Calculated properties

Task: estimate the DFT (LDA) result for PbGeAs₂ [R3m].
Answer: ΔHf 0.17 eV atom⁻¹

Task: estimate the rev-vdW-DF2 result for MoO2 [Fd-3m].
Answer: ΔHf -1.75 eV atom⁻¹
When MoO2 (P21/c) is measured, the formation enthalpy is -588.9 kJ/mol (298 K).

Task: estimate the DFT (r2SCAN) result for alpha-quartz SiO₂ [P3₂21] (remark: doubtful: it includes the strain energy of another functional's geometry).
Answer: ΔHf -3.06 eV atom⁻¹
In the lab, SiO2 (P3221) shows a formation enthalpy of -910.94 kJ/mol (alpha quartz).

Task: estimate the PET-OMat-S (machine-learned potential) result for LiCaGa [P-6m2].
Answer: ΔHf -0.27 eV atom⁻¹

Task: estimate the MACE-MPA-0 (machine-learned potential) result for Mn₃Fe₅ [Im3̄m].
Answer: ΔHf 0.05 eV atom⁻¹

Task: estimate the PW91 result for NaGe [Fd3̄m] (remark: doubtful: it includes the strain energy of another functional's geometry).
Answer: ΔHf 0.03 eV atom⁻¹

Task: estimate the PBE+SOC result for Ta₂NbTi₂Si₅ [R3m] (remark: doubtful: it includes the strain energy of another functional's geometry).
Answer: ΔHf -0.25 eV atom⁻¹

Q: What does DFT (LDA) give for Al₂Ge₂O₅ [P3̄m1] (remark: doubtful: it includes the strain energy of another functional's geometry)?
A: The ΔHf is -2.07 eV atom⁻¹.

Task: estimate the DFT (r2SCAN) result for CoNi3Si8 [P4/mmm] (remark: doubtful: it includes the strain energy of another functional's geometry).
Answer: ΔHf -0.40 eV atom⁻¹

Q: What does PET-MAD-S 1.6 (machine-learned potential) give for ordered In₀.₅Al₀.₅As₀.₇₅Sb₀.₂₅ [Pm]?
A: The ΔHf is -0.41 eV atom⁻¹.

Task: estimate the DFT-PBEsol result for defect stannite In₂ZnSe₄.
Answer: ΔHf -0.56 eV atom⁻¹

Task: estimate the MACE-MPA-0 (machine-learned potential) result for RbSb₂ [C2/m].
Answer: ΔHf -0.29 eV atom⁻¹

Task: estimate the PBE+rVV10L result for ordered Sn₀.₇₅Ge₀.₂₅O₂ [C2/m].
Answer: ΔHf -1.71 eV atom⁻¹

Q: What does DFT-PBEsol give for Sn₃PdAu₂ [P3̄m1]?
A: The ΔHf is -0.33 eV atom⁻¹.

Q: What does SevenNet-0 (machine-learned potential) give for NbSi6C5Ge2 [R3m] (remark: doubtful: it includes the strain energy of another functional's geometry)?
A: The ΔHf is 0.05 eV atom⁻¹.

Task: estimate the DFT-PBEsol result for AgCs₅Te₃ [P6̄2m].
Answer: ΔHf -0.81 eV atom⁻¹